Crystal & Space group & Case & Method & Remark & Atomic volume [Å^3/atom] \\
\hline
orthorhombic YNi$_2$B$_2$ & No. 70 & +1% uniaxial strain along [001] & r2SCAN meta-GGA & - & 12.3 \\
Na2Mo2O7 & P-1 & - & PBE0-1/3 & - & 14.3 \\
Y4BiS3 & I4/mmm & - & HSE06 hybrid DFT & - & 23.7 \\
trigonal Na$_2$TeF$_6$ & No. 149 & - & DFT-LDA & - & 13.9 \\
trigonal ordered GaTe$_{0.5}$S$_{0.5}$ & No. 164 & +1.6% uniaxial strain along [1-100] & BEEF-vdW & - & 28.9 \\
monoclinic Ag$_4$Ge$_2$S$_4$TeSe & No. 8 & - & PET-MAD-S 1.6 (machine-learned potential) & - & 24.4 \\
tetragonal YFeGa & No. 129 & - & DFT (PBEsol) & - & 18.3 \\
orthorhombic Rh$_5$Sn$_3$ & No. 65 & -3.6% biaxial strain in the (001) plane & DFT (PBEsol) & - & 15.2 \\
tetragonal CrFe$_2$Ni$_5$ & No. 139 & -3% biaxial strain in the (001) plane & DFT (PBEsol) & doubtful & 10.4 \\
hexagonal Sc$_2$SnO & No. 194 & - & DFT-LDA & - & 15.8 \\
rhombohedral Bi$_8$Te$_3$ & No. 166 & at 4 GPa & PET-OMAD-S (machine-learned potential) & - & 31.2 \\
monoclinic LiSeAsS & No. 8 & - & r2SCAN meta-GGA & - & 20.6 \\
K2HfTaO6 & P4/mmm & - & DFT-LDA & - & 13.0 \\
monoclinic Sc$_6$Fe$_3$Zn$_3$BC$_2$ & No. 12 & - & DFT (PBEsol) & - & 14.9 \\
rhombohedral Mg$_6$SnSSe$_6$ & No. 160 & - & DFT (PBEsol) & - & 20.8 \\
monoclinic C$_{14}$H$_{10}$N$_4$S$_4$ & No. 12 & -1.2% uniaxial strain along [001] & rVV10 & - & 11.0 \\